## rhombohedral Ba2BiNbO6 in R-3
r²SCAN results
me*: 0.62 m_e

## rhombohedral Sr3Zn2In4P6 in R-3m
r²SCAN results
me*: 0.23 m_e